Computed values

We ran DFT (r2SCAN) on Ag₂GaAlO₄ in P3̄m1, no. 164 and found that its Ag rms vibrational amplitude per axis at 0 K is 3.7 pm and its Ag rms vibrational amplitude per axis at 300 K is 8.3 pm.

We ran DFT (r2SCAN) on kyanite-type Al2GeO5 in P-1 (at 300 K) and found that its frequency at which the normalised accumulated lattice thermal conductivity for 100 nm crystallites reaches 50% is 121 cm⁻¹ and its frequency at which the normalised accumulated lattice thermal conductivity for 100 nm crystallites reaches 90% is 291 cm⁻¹.